Calculated properties

| Formula | Space group | Case | Method | Remark | Result |
|---|---|---|---|---|---|
| Pt3Te8 | R-3 | - | HSE06 | - | density of states within about 0.4 eV of the Fermi level 0.371 states/eV per atom |
| Li2MgSi | F-43m | neutral Mg-on-Li antisite defect (Mg_Li) (next to 4 Li and 4 Si), pure-element reservoirs, 64-atom supercell | PBEsol | doubtful | defect formation energy 0.58 eV |